| Compound | System | Method | Remark | Result |
|---|---|---|---|---|
| clean ruthenium (10-10) surface | reaction Ru(EtCp)2 → C14H17Ru* + H* (by C-H scission; Ru(EtCp)2 = bis(ethylcyclopentadienyl)ruthenium) at a full inhibitor layer of (dimethylamino)trimethylsilane (bound by SiMe3(NMe2) → SiC5H14N* + ½ H2; 2.2 per nm²), cell footprint 0.92 nm², gas pressure set to 10 Pa | transition-state theory on optB88-vdW//r2SCAN+rVV10 | not checked against measurements; its electronic state is in doubt; r2SCAN+rVV10's magnetism here may be an artefact; with estimated vibrations | Arrhenius parameter E_a for the rate constant from the adsorbed state at 250 °C 0.63 eV; log10 of the first-order rate constant for reaction of the adsorbed species, in s⁻¹, at 250 °C 7.5; log10(k_rev/s⁻¹) at 250 °C 5.9; log10 of the reactive uptake coefficient at 250 °C 0.0 |
| amorphous HfO2 film surface with an areal OH density of 6.7/nm² | reaction Hf(NMe2)4 → HfC8H24N4(H)* (in which the surface's O-H bond parts, with what it took from the surface in brackets; Hf(NMe2)4 = tetrakis(dimethylamido)hafnium) at a full inhibitor layer of pinacolborane (bound by HBpin + H* → BC6H12O2* + H2; 3.3 per nm²), cell footprint 1.19 nm², gas pressure set to 10 Pa | transition-state theory on HSE06-D3(BJ)//r2SCAN+rVV10 | not checked against measurements; a higher saddle may lie on the way; one patch of a glass that a learned potential made; with estimated vibrations | Arrhenius parameter E_a for the rate constant from the adsorbed state at 250 °C 3.53 eV; log10 of the first-order rate constant for reaction of the adsorbed species, in s⁻¹, at 250 °C -24.1; log10(k_rev/s⁻¹) at 250 °C 5.0; log10 of the one-way (forward) rate per site in s⁻¹ at 250 °C, with no reverse reaction -33.6 |
| bare TiN(100) | reaction Mo(cht)(CO)3 → C10H7MoO3* + H* (by C-H scission, on the surface's metal atoms; Mo(cht)(CO)3 = tricarbonyl(cycloheptatriene)molybdenum) at a full inhibitor layer of bis(dimethylamino)dimethylsilane (bound by SiMe2(NMe2)2 → SiC4H12N* + C2H6N*; 1.1 per nm²), less one molecule per cell,, 1.78 nm² cell | r2SCAN+rVV10 | - | C–H distance between the reacting atoms in the transition state 1.57 Å; H–Ti distance between the reacting atoms in the transition state 2.07 Å; C–Ti distance between the reacting atoms in the transition state 2.30 Å |
| amorphous SiO2 film surface with an areal OH density of 4.1/nm² | reaction O-H* + Mo(NMe2)4 → O-Mo(NMe2)3* + HNMe2 (Mo(NMe2)4 = tetrakis(dimethylamido)molybdenum) at a full inhibitor layer of bis(dimethylamino)dimethylsilane (bound by SiMe2(NMe2)2 + H* → SiC4H12N* + C2H7N; 2.1 per nm²), A = 1.45 nm² per cell | r2SCAN+rVV10 | not checked against measurements; one patch of a glass that a learned potential made; the slab has a lower form | reaction energy from the separated reactants to the adsorbed products -0.26 eV; ΔE, separated reactants → separated products 0.27 eV |